Computed values

tetragonal CuTh4Se3 (space group No. 139); r2SCAN+rVV10; calculated density: 9.82 g/cm3; formation energy ΔEcp relative to the most competing phases: -19 meV atom⁻¹; E_coh: 6.07 eV per atom; N(EF): 0.50 per eV per atom
monoclinic LuWO4 (space group No. 13); derived from displacements and Berry phases for the dielectric response (r2SCAN+U+rVV10); lowest polar transverse optical phonon frequency ωTO: 133 cm^-1